| Crystal | System | Theory | Remark | c-axis longitudinal acoustic velocity with piezoelectric stiffening [km/s] |
|---|---|---|---|---|
| wurtzite BeO with Mg on 50% of the cation sites | stress-free, one quasi-random Be24Mg24O48 cell | r2SCAN+rVV10 | not checked against measurements | 9.12 |
| wurtzite AlN with Zn on 16.7% of the cation sites and Hf on 16.7% of the cation sites | (0001) film at +3% biaxial strain, one quasi-random Al32Zn8Hf8N48 cell | DFT (LDA) | not checked against measurements | 7.08 |
| w-GaN:Y with Y at 4.17% of cation sites | fully relaxed Ga<sub>46</sub>Y<sub>2</sub>N<sub>48</sub> supercell, one special quasi-random structure | DFT (LDA) | not checked against measurements | 7.82 |
| w-ZnO:Ca with Ca at 8.33% of cation sites | (0001) film, ε<sub>xx</sub> = ε<sub>yy</sub> = -2%, single SQS cell (Zn<sub>44</sub>Ca<sub>4</sub>O<sub>48</sub>) | DFT (LDA) | not checked against measurements | 6.76 |
| w-Al<sub>0.83</sub>Sc<sub>0.17</sub>N:Lu with Lu at 8.33% of cation sites | fully relaxed Al<sub>36</sub>Sc<sub>8</sub>Lu<sub>4</sub>N<sub>48</sub> supercell, one special quasi-random structure | DFT (LDA) | - | 8.24 |
| Mg and Zr co-doped wurtzite GaN (16.7% and 16.7% of cation sites, respectively) | fully relaxed Ga<sub>32</sub>Mg<sub>8</sub>Zr<sub>8</sub>N<sub>48</sub> supercell, one special quasi-random structure | r2SCAN+rVV10 | not checked against measurements | 7.09 |
| w-Al<sub>0.75</sub>Sc<sub>0.25</sub>N:La with La at 8.33% of cation sites | (0001) film, ε<sub>xx</sub> = ε<sub>yy</sub> = -1%, single SQS cell (Al<sub>32</sub>Sc<sub>12</sub>La<sub>4</sub>N<sub>48</sub>) | DFT-PBEsol | not checked against measurements | 8.25 |
| Mg and W co-doped wurtzite AlN (6.25% and 2.08% of cation sites, respectively) | fully relaxed Al<sub>44</sub>Mg<sub>3</sub>WN<sub>48</sub> supercell, one special quasi-random structure | DFT (r2SCAN) | - | 10.30 |
| wurtzite GaN with Sc on 45.8% of the cation sites | stress-free, one quasi-random Ga26Sc22N48 cell | DFT-PBEsol | not checked against measurements | 6.59 |
| w-AlN:B with B at 8.33% of cation sites | (0001) film, ε<sub>xx</sub> = ε<sub>yy</sub> = -3%, single SQS cell (Al<sub>44</sub>B<sub>4</sub>N<sub>48</sub>) | DFT (r2SCAN) | not checked against measurements | 11.72 |
| Ca and Hf co-doped wurtzite GaN (8.33% and 8.33% of cation sites, respectively) | (0001) film, ε<sub>xx</sub> = ε<sub>yy</sub> = 0%, single SQS cell (Ga<sub>40</sub>Ca<sub>4</sub>Hf<sub>4</sub>N<sub>48</sub>) | DFT (LDA) | not checked against measurements | 7.01 |
| wurtzite-phase ZnO in which sulfur occupies 2.08% of the anion positions | supercell of Zn<sub>48</sub>O<sub>47</sub>S, σ<sub>ij</sub> = 0 for all components | DFT (LDA) | not checked against measurements | 6.56 |
| wurtzite GaN with Er on 8.33% of the cation sites | stress-free, one quasi-random Ga44Er4N48 cell | hybrid DFT (HSE06) | not checked against measurements | 7.33 |
| wurtzite GaN with B on 16.7% of the cation sites | (0001) film at +2% biaxial strain, one quasi-random Ga40B8N48 cell | DFT-PBEsol | not checked against measurements | 8.29 |
| w-ZnO:Mg with Mg at 25% of cation sites | fully relaxed Zn<sub>36</sub>Mg<sub>12</sub>O<sub>48</sub> supercell, one special quasi-random structure | r2SCAN+rVV10 | not checked against measurements | 6.76 |
| Li and B co-doped wurtzite ZnO (25% and 25% of cation sites, respectively) | fully relaxed Zn<sub>24</sub>Li<sub>12</sub>B<sub>12</sub>O<sub>48</sub> supercell, one special quasi-random structure | DFT (r2SCAN) | not checked against measurements | 5.44 |